First-principles data

HISS run on V_O + 2 H near the a-ZrO2/a-Al2O3 interface, z = 0.1 Å into amorphous Al2O3, with z = 0 at interface 1 (remark: one site in one model; a metastable level in HSE06; the same calculation in HSE06 missed its lab check) finished: E(+1/0) − EV, with EV of amorphous ZrO2 = 3.57 eV
HISS run on oxygen vacancy near the a-ZrO2/a-SiO2 interface, a-ZrO2 side, 1.3 Å from interface 2, site with 3 Zr nearest neighbors (remark: one site in one model; one charge is only metastable; the glass itself may hold the carrier; the defect moves or rebonds away from this site; a nearby site is lower; a lower state of another sort isn't counted; a lower structure may be missing; the same calculation in HSE06 missed its lab check) finished: E(+2/+1) − EV, with EV of amorphous ZrO2 = 6.07 eV